First-principles data

* amorphous In-Zn oxide (In:Zn = 1:3), Zn atom (bonded to 4 O; 2.75 Å from the defect) at interstitial H (charge -1; as H on metal; nearest metals In at 1.8 Å, Zn at 2.5 Å, Zn at 2.6 Å, Zn at 2.7 Å and Zn at 3.2 Å): LAK on r²SCAN geometries (remark: such values missed their lab check; a learned potential made the glass; usually not the lowest form at this charge) C_Q (e²qQ/h) of ⁶⁷Zn -21.8 MHz